{"compound": "BaThN2", "space_group": "P63/mmc", "method": "r²SCAN", "E(VB) − E(VB−1) [eV]": 0.52}